First-principles data

Pd5Co (No. 65); r2SCAN+DMFT at 600 K with a fixed double counting, paramagnetic, with an assumed rate for phonons; DMFT resistivity at 600 K: 39 μΩ cm; Seebeck coefficient S at T = 600 K from dynamical mean-field theory: -8.3 uV/K
Sn2Co3Ti2 (No. 160); r2SCAN+DMFT at 600 K with a fixed double counting, paramagnetic, with an assumed rate for phonons; DMFT resistivity at 600 K: 431 μΩ cm
Ni2Mg3Ge (No. 227); r2SCAN+DMFT at 600 K with a fixed double counting, paramagnetic, with an assumed rate for phonons (remark: with mostly assumed scattering); DMFT resistivity at 600 K: 37 μΩ cm; Seebeck coefficient S at T = 600 K from dynamical mean-field theory: -2 uV/K
Mn2Cu3Sr4O4Se4 (No. 72); PBEsol+DMFT at 600 K, paramagnetic, with an assumed rate for phonons; DMFT resistivity at 600 K: 1763 μΩ cm
Al2Fe8Si (No. 12); r2SCAN+DMFT at 600 K with a fixed double counting, paramagnetic, with an assumed rate for phonons; DMFT resistivity at 600 K: 155 μΩ cm; paramagnetic DMFT Seebeck coefficient at 600 K: -10 uV/K
GaCo4Fe3 (No. 123); r2SCAN+DMFT at 600 K with a fixed double counting, paramagnetic, with an assumed rate for phonons; DMFT resistivity at 600 K: 136 μΩ cm; Seebeck coefficient S at T = 600 K from dynamical mean-field theory: -8.3 uV/K
RhCaO3 (No. 63); r2SCAN+DMFT at 600 K, paramagnetic, with an assumed rate for phonons (remark: with mostly assumed scattering); DMFT resistivity at 600 K: 338 μΩ cm
Heusler GaFeCo2, double counting: fixed, bands: r2scan, kelvin: 600; r2SCAN+DMFT at 600 K with a fixed double counting, paramagnetic, with an assumed rate for phonons; DMFT resistivity at 600 K: 201 μΩ cm; Seebeck coefficient S at T = 600 K from dynamical mean-field theory: -17.7 uV/K
Sn4Mn6SmGe2 (No. 191); r2SCAN+DMFT at 600 K with a fixed double counting, paramagnetic, with an assumed rate for phonons; DMFT resistivity at 600 K: 230 μΩ cm; Seebeck coefficient S at T = 600 K from dynamical mean-field theory: -5 uV/K
Co2ZnGe (Fm-3m); r2SCAN+DMFT at 600 K with a fixed double counting, paramagnetic, with an assumed rate for phonons (remark: with mostly assumed scattering); DMFT resistivity at 600 K: 43.1 μΩ cm; paramagnetic DMFT Seebeck coefficient at 600 K: 15 uV/K
GaCo6Fe5 (No. 71); r2SCAN+DMFT at 600 K with a fixed double counting, paramagnetic, with an assumed rate for phonons; DMFT resistivity at 600 K: 126 μΩ cm; paramagnetic DMFT Seebeck coefficient at 600 K: -10 uV/K
Al6Fe6Er (No. 71); r2SCAN+DMFT at 600 K with a fixed double counting, paramagnetic, with an assumed rate for phonons; DMFT resistivity at 600 K: 134 μΩ cm; Seebeck coefficient S at T = 600 K from dynamical mean-field theory: -0.1 uV/K
IrFe7 (No. 229); r2SCAN+DMFT at 600 K with a fixed double counting, paramagnetic, with an assumed rate for phonons; DMFT resistivity at 600 K: 69 μΩ cm; paramagnetic DMFT Seebeck coefficient at 600 K: 3 uV/K
RuMnAs (No. 189); r2SCAN+DMFT at 600 K with a fixed double counting, paramagnetic, with an assumed rate for phonons; DMFT resistivity at 600 K: 242 μΩ cm; paramagnetic DMFT Seebeck coefficient at 600 K: -4 uV/K
Co3Fe2Si (No. 164), double counting: fixed, bands: r2scan, kelvin: 600; r2SCAN+DMFT at 600 K with a fixed double counting, paramagnetic, with an assumed rate for phonons; DMFT resistivity at 600 K: 154.7 μΩ cm; paramagnetic DMFT Seebeck coefficient at 600 K: -23 uV/K
Mn4Fe3Al (R-3m), double counting: fixed, bands: r2scan, kelvin: 600; r2SCAN+DMFT at 600 K with a fixed double counting, paramagnetic, with an assumed rate for phonons; DMFT resistivity at 600 K: 109 μΩ cm; Seebeck coefficient S at T = 600 K from dynamical mean-field theory: 0.2 uV/K
Os17Re12 (No. 217); r2SCAN+DMFT at 600 K with a fixed double counting, paramagnetic, with an assumed rate for phonons (remark: with mostly assumed scattering); DMFT resistivity at 600 K: 67 μΩ cm; Seebeck coefficient S at T = 600 K from dynamical mean-field theory: -5.3 uV/K
GaMn3C (No. 221); r2SCAN+DMFT at 600 K with a fixed double counting, paramagnetic, with an assumed rate for phonons; DMFT resistivity at 600 K: 195 μΩ cm; paramagnetic DMFT Seebeck coefficient at 600 K: 4 uV/K
AlFe3Er2 (No. 166); r2SCAN+DMFT at 600 K with a fixed double counting, paramagnetic, with an assumed rate for phonons; DMFT resistivity at 600 K: 112 μΩ cm
YThCo4B4 (P4/mmm); r2SCAN+DMFT at 600 K with a fixed double counting, paramagnetic, with an assumed rate for phonons (remark: with mostly assumed scattering); DMFT resistivity at 600 K: 50 μΩ cm; Seebeck coefficient S at T = 600 K from dynamical mean-field theory: 0.0 uV/K
Fe11WTb (No. 44); r2SCAN+DMFT at 600 K with a fixed double counting, paramagnetic, with an assumed rate for phonons; DMFT resistivity at 600 K: 90 μΩ cm
Al3Fe14Dy2 (No. 160), double counting: fixed, bands: r2scan, kelvin: 600; r2SCAN+DMFT at 600 K with a fixed double counting, paramagnetic, with an assumed rate for phonons; DMFT resistivity at 600 K: 145 μΩ cm
Heusler MnNi2Sb; r2SCAN+DMFT at 600 K with a fixed double counting, paramagnetic, with an assumed rate for phonons; DMFT resistivity at 600 K: 117 μΩ cm; Seebeck coefficient S at T = 600 K from dynamical mean-field theory: 24 uV/K
Ga5Fe6 (No. 12); r2SCAN+DMFT at 600 K with a fixed double counting, paramagnetic, with an assumed rate for phonons; DMFT resistivity at 600 K: 172 μΩ cm; Seebeck coefficient S at T = 600 K from dynamical mean-field theory: -4.6 uV/K